With r²SCAN, we obtain for wittichenite BiCu₃S₃ a static dielectric constant of 14.0.